Computed values

* third transition state in the aqueous cleavage of the Ti-O bond of Ti(OSiH3)2(OH)-OSiH3 (a cluster model of a silicate of Ti) by F⁻, 3 further explicit waters, etchant at 1 mol/L, a path on which the metal first binds the new group; at this point: Ti-O breaks: B3LYP-D4/C-PCM (remark: the vibrations don't confirm a saddle) Ti-O distance (bond to the leaving group) 3.260 Å, magnitude of the imaginary frequency 18 cm-1
* the third transition state in the aqueous cleavage of the Ti-O bond of Ti(OH)3-OTi(OH)3 (a cluster model of TiO2) by HF2⁻, no further explicit waters, etchant at 1 mol/L, a path on which the metal first binds the new group; at this point: Ti-O breaks: B3LYP-D4/C-PCM Ti-O distance (bond to the leaving group) 2.820 Å, magnitude of the imaginary frequency 77 cm-1